Simulation summary

K2UNpS6 (space group P21/c) by r2SCAN+rVV10 → density of states effective mass for electrons 9.5 m₀, effective density of states in the conduction band at 300 K 7.3e+20 per cm³, spacing of the two lowest conduction bands in the spin channel of the CBM 0.00 eV, absolute energy difference between the majority- and minority-spin conduction band edges 0.08 eV, effective mass of a hole (m*h) 0.87 m₀, density-of-states mass md* for holes 0.86 m₀
CaGa2S4 (space group P21/c) by DFT (r2SCAN) → density of states effective mass for electrons 1.2 m₀, effective density of states in the conduction band at 300 K 3.2e+19 per cm³, ΔE to next CB 0.00 eV, effective mass of a hole (m*h) 3.3 m₀, density-of-states mass md* for holes 3.3 m₀, valence band effective density of states Nv at 300 K 1.5e+20 per cm³
Na2CeTiSe4 (space group P2/m) by DFT (r2SCAN) → density of states effective mass for electrons 2.4 m₀, effective density of states in the conduction band at 300 K 9.5e+19 per cm³, spacing of the two lowest conduction bands in the spin channel of the CBM 0.00 eV, density-of-states mass md* for holes 26 m₀, valence band effective density of states Nv at 300 K 3.3e+21 per cm³, VB1–VB2 splitting in the spin channel of the VBM 0.00 eV
Fr2US4 (space group I4/mmm) by r2SCAN+rVV10 → density of states effective mass for electrons 5.9 m₀, effective density of states in the conduction band at 300 K 3.6e+20 per cm³, ΔE to next CB 0.00 eV, effective mass of a hole (m*h) 1.5 m₀, density-of-states mass md* for holes 3.5 m₀, valence band effective density of states Nv at 300 K 1.6e+20 per cm³
Ba2AuN (space group R-3m) by r2SCAN+rVV10 → density of states effective mass for electrons 0.63 m₀, effective density of states in the conduction band at 300 K 1.3e+19 per cm³, ΔE to next CB 0.93 eV, effective mass of a hole (m*h) 0.62 m₀, density-of-states mass md* for holes 2.8 m₀, valence band effective density of states Nv at 300 K 1.2e+20 per cm³
LaInPo2 (space group Amm2) by r2SCAN+rVV10 → density of states effective mass for electrons 1.1 m₀, effective density of states in the conduction band at 300 K 2.8e+19 per cm³, ΔE to next CB 0.40 eV, effective mass of a hole (m*h) 0.20 m₀, density-of-states mass md* for holes 0.47 m₀, valence band effective density of states Nv at 300 K 8.1e+18 per cm³
LiPbTiF6 (space group Cc) by r2SCAN+U → density of states effective mass for electrons 9.1 m₀, effective density of states in the conduction band at 300 K 6.9e+20 per cm³, spacing of the two lowest conduction bands in the spin channel of the CBM 0.00 eV, absolute energy difference between the majority- and minority-spin conduction band edges 0.56 eV, density-of-states mass md* for holes 27 m₀, valence band effective density of states Nv at 300 K 3.6e+21 per cm³
Sr2SiF8 (space group C2/m) by DFT (r2SCAN) → density of states effective mass for electrons 0.58 m₀, effective density of states in the conduction band at 300 K 1.1e+19 per cm³, ΔE to next CB 1.86 eV, effective mass of a hole (m*h) 3.8 m₀, density-of-states mass md* for holes 12 m₀, valence band effective density of states Nv at 300 K 9.8e+20 per cm³
Sr3Ir2O7 (space group P2/c) by DFT (r2SCAN) → density of states effective mass for electrons 10 m₀, effective density of states in the conduction band at 300 K 8.2e+20 per cm³, spacing of the two lowest conduction bands in the spin channel of the CBM 0.00 eV, effective mass of a hole (m*h) 0.97 m₀, density-of-states mass md* for holes 4.4 m₀, valence band effective density of states Nv at 300 K 2.3e+20 per cm³
C2H6AlCl3Se (space group Pbcm) by r2SCAN+rVV10 → density of states effective mass for electrons 1.9 m₀, effective density of states in the conduction band at 300 K 6.7e+19 per cm³, ΔE to next CB 0.00 eV, effective mass of a hole (m*h) 2.6 m₀, density-of-states mass md* for holes 3.7 m₀, valence band effective density of states Nv at 300 K 1.8e+20 per cm³
Mn3Fe3(PO4)4 (space group P21) by r2SCAN+U → density of states effective mass for electrons 0.41 m₀, effective density of states in the conduction band at 300 K 6.5e+18 per cm³, spacing of the two lowest conduction bands in the spin channel of the CBM 0.21 eV, absolute energy difference between the majority- and minority-spin conduction band edges 0.11 eV, density-of-states mass md* for holes 21 m₀, valence band effective density of states Nv at 300 K 2.5e+21 per cm³
Tl3TeF (space group Pm-3m) by r2SCAN+rVV10 → density of states effective mass for electrons 0.28 m₀, effective density of states in the conduction band at 300 K 3.7e+18 per cm³, ΔE to next CB 1.92 eV, effective mass of a hole (m*h) 0.30 m₀, density-of-states mass md* for holes 0.62 m₀, valence band effective density of states Nv at 300 K 1.2e+19 per cm³